Calculated properties

1. O3SrTi (space group P2_1/m): r²SCAN average distance d_avg from Ti to the 5 nearest atoms 1.916 Å